Simulation summary

| crystal | space group | theory | remark | net magnetization [μB/atom] |
|---|---|---|---|---|
| hexagonal U3KO9 | P6/mmm | r2SCAN | the magnetic order is undecided | 0.08 |
| monoclinic CuAgGeSe3 | Cc | HSE06 | - | 0.00 |
| orthorhombic CoW2B2 | Immm | r2SCAN | - | 0.00 |
| monoclinic WCa2O5 | P21/c | r2SCAN | - | 0.00 |
| orthorhombic In2Te2S | Imm2 | r2SCAN | - | 0.00 |
| diopside (CaMgSi2O6) | C2/c | r2SCAN+rVV10 | - | 0.00 |
| hexagonal caesium dicyanamide | P63/m | r2SCAN | - | 0.00 |
| rhombohedral AlOs3U2 | R-3m | r2SCAN | the magnetic order is undecided | 0.00 |
| triclinic AlSb2Te2Br4 | P-1 | r2SCAN+rVV10 | - | 0.00 |
| ErNiSi2 | Cmcm | r2SCAN | 4f moments left out | 0.00 |
| tetragonal SnZnK2Se4 | I-42m | r2SCAN | - | 0.00 |
| orthorhombic PtHfSi | Pnma | LDA | - | 0.00 |
| rhombohedral Y2SeS | R3m | PBEsol | - | 0.00 |
| orthorhombic AgSbSe | Pnma | r2SCAN | - | 0.00 |
| monoclinic TiSi2O6 | C2/c | HSE06 | - | 0.00 |
| monoclinic V2Na5N5 | C2/m | revTPSS | - | 0.00 |